Simulation summary

With HSEsol, we obtain for a sheet of HfPtSSe3 (space group Cm) (4 layers) (remark: doubtful) an electron affinity of 4.74 eV. With GGA-PBEsol, we obtain for a (110) slab of hawleyite (CdS) (8.2 Å film) an electron affinity of 4.33 eV. Experimentally, CdS (P63mc) has an electron affinity of 4.5 eV. Calculations on a (110) film of GaP (about 10 Å thick) with HSE06@PBE yield an electron affinity of 4.17 eV. With WC, we obtain for a (0001) film of Rb3Bi (about 12 Å thick, with Cs for the outermost Rb) an electron affinity of 1.78 eV. With PBE+D3(BJ), we obtain for a sheet of Janus SnSSe (space group P3m1) (2 layers) (remark: doubtful) an electron affinity of 5.54 eV. Calculations on the neutral Mo vacancy in a sheet of MoSTe (under +1% of biaxial strain in its plane, 36-atom cell) with HSE (remark: doubtful) yield an electron affinity of 4.31 eV. Calculations on a (110) film of KCl (about 8 Å thick) with HSE yield an electron affinity of 1.12 eV. Calculations on a (001) slab of karrooite (MgTi2O5) (5.1 Å film) with RPBE yield an electron affinity of 3.23 eV. With RPBE, we obtain for a (110) slab of zinc-blende GaAs (6.0 Å film) an electron affinity of 4.63 eV. Experiment gives it an electron affinity of 4.07 eV (single crystal, (110) face, photoelectric threshold minus gap). With DFT-LDA, we obtain for a (11-20) slab of NaTiAsCl (space group R3m) (7.0 Å film) an electron affinity of 3.34 eV. With revPBE, we obtain for a (010) slab of In2GaP2As (space group Imm2) (8.2 Å film) an electron affinity of 3.84 eV. With RPBE, we obtain for a sheet of SnGeSeTe (space group Pm) (1 layer) (remark: doubtful) an electron affinity of 3.24 eV. Calculations on a sheet of BiSbTe3 (space group P21/m) (2 layers) with DFT-LDA yield an electron affinity of 4.68 eV. Calculations on a (11-20) slab of ordered In0.2Ga0.8Sb (space group R3m) (8.8 Å film) with GGA-PBEsol yield an electron affinity of 4.03 eV. With GGA-PBE, we obtain for a (0001) slab of quartz-type GeO2 (7.7 Å film) an electron affinity of 5.57 eV. Calculations on a (010) slab of Li3Al2GaO6 (space group C2/m) (4.3 Å film) with r²SCAN yield an electron affinity of 2.58 eV. Calculations on a (11-20) slab of ordered Mg0.25Cd0.75Te (space group R3m) (9.2 Å film) with GGA-PBEsol yield an electron affinity of 3.77 eV. With PBEsol+D3(BJ), we obtain for a sheet of Ga3Te2Se (space group Cm) (2 layers) an electron affinity of 3.83 eV. With PBE+D3(BJ), we obtain for a sheet of 1T-SnSe2 (space group P-3m1) (1 layer) an electron affinity of 5.22 eV. Measurements on SnSe2 (P-3m1) find an electron affinity of 5.18 eV (n-type). Calculations on the (11-20) surface of TiSi3C4 (space group P3m1) (7.8 Å film) with GGA-PBE yield an electron affinity of 3.88 eV. Calculations on the (11-20) surface of Mg2AsI (space group P3m1) (6.2 Å film) with GGA-PBEsol yield an electron affinity of 4.08 eV. With r²SCAN, we obtain for a sheet of MoO3-II (space group P21/m) (1 layer) an electron affinity of 6.64 eV. When MoO3 (Pnma) is measured, the electron affinity is 6.4 eV. With GGA-PBEsol, we obtain for a (010) slab of TaNbO5 (space group P21/m) (3.8 Å film) an electron affinity of 3.99 eV. Calculations on the (11-20) surface of Cd3S2Se (space group P3m1) (4.3 Å film) with GGA-PBEsol yield an electron affinity of 3.78 eV.